Simulation summary

| formula | case | method | remark | result |
|---|---|---|---|---|
| amorphous In-Ga-Zn-O (In:Ga:Zn = 3:1:1) | O atom (bonded to 2 In and 1 Ga; 3.11 Å from the defect) at an O vacancy with one H 3.6 Å away (charge -1; as H on metal; the missing O was bonded to 3 In; the metals nearest to the vacant site are Ga at 1.7 Å, In at 1.7 Å, In at 2.3 Å, In at 3.1 Å and In at 3.1 Å) | LAK on r²SCAN geometries | such values missed their lab check; a learned potential made the glass; it may ionize in a larger cell; metals trap two of the electrons, and in HSE06 such forms are almost never as stable as charge +1 | quadrupole coupling C_Q of ¹⁷O 4.54 MHz |
| interstitial O near the a-Al2O3/a-InGaZn4O7 interface | depth of 4.4 Å in amorphous Al2O3 from interface 1, 3 Al neighbor(s) in charge state +2, 4 Al neighbor(s) in charge state -2 | DFT-HSE06 | one site in one model; the glass itself may hold the carrier; the defect moves or rebonds away from this site; its depth differs with its charge; this method missed its lab check | transition level above valence band of amorphous InGaZn4O7 (+1/0) 0.77 eV; transition level below conduction band of amorphous InGaZn4O7 (+1/0) 1.71 eV; transition level above valence band of amorphous Al2O3 (+1/0) 0.74 eV; transition level below conduction band of amorphous Al2O3 (+1/0) 4.70 eV |